Simulation summary

Formula & Space group & Case & Method & Remark & Voronoi atomic spin population ρ [electrons] & Local s-channel spin population (PAW-sphere projection) [electrons] & p-projected spin magnetization within the atom's PAW sphere [electrons] & N$_d$↑ − N$_d$↓ in the atom's PAW sphere [electrons] \\
\hline
4H-carborundum & P6$_3$mc, No. 186 & pair made of a C-on-Si antisite defect and P on the Si site (CSi–PSi), 4H polytype, charge 0, spin 1/2, on the quasi-cubic site of Si and the quasi-cubic site of Si, about C1 symmetry, nucleus: Si with 4 C at 1.88 to 1.89 Å, 2.67 Å from the atom with the most spin & HSE & this charge is never the stable one & 0.038 & 0.007 & 0.008 & 0.006 \\